DFT results

amorphous mixed oxide of indium, gallium and zinc in the atomic proportions 2:1:1, O atom (of a hydroxyl; neighbours In at 2.08 Å (which has 6 O), In at 2.29 Å (6 O), In at 2.51 Å (7 O); H at 0.982 Å; 0.98 Å from the defect) at interstitial H (charge +1; as a hydroxyl; nearest metals Zn at 2.5 Å, In at 2.5 Å, Ga at 2.7 Å, In at 2.7 Å and In at 2.9 Å), 1 eV broadening, energies calibrated against the measured ZnO peak | r2SCAN with half a core hole (remark: such values missed their lab check; a learned potential made the glass; includes a lasting rearrangement of the glass) | leading-edge position of the O K-edge XAS at σ$_{abs}$ = 0.25 Mb 533.21 eV | centroid energy of the O K-edge absorption spectrum between 528 and 548 eV 540.01 eV | energy position of peak 1 of 3 in the O K-edge X-ray absorption near-edge structure 534.6 eV | position of the 2nd of 3 oxygen K-edge absorption peaks 538.7 eV | energy of the 3rd of 3 peaks in the O K-edge XAS spectrum 542.2 eV